At the DFT-PBEsol level, a 2D form of CrTaSe4 (chromium tantalum selenide) shows a density of states within about 0.2 eV of the Fermi energy of 0.388 states/eV per atom, a spin polarization near the Fermi level of 13.19 % and a maximum local spin moment of 2.462 μB.
According to DFT-PBE, CN3NbW3 in No. 156 has a density of states within about 0.2 eV of the Fermi energy of 0.383 states/eV per atom.
At the DFT (r2SCAN) level, intermetallic Ga2Cu in No. 123 shows a density of states within about 0.2 eV of the Fermi energy of 0.313 states/eV per atom.
According to DFT-PBEsol, intermetallic TiAg2 in No. 139 (at 9 GPa) has a density of states within about 0.2 eV of the Fermi energy of 0.978 states/eV per atom and a mean carrier speed at the Fermi energy of 3.984 10⁵ m/s.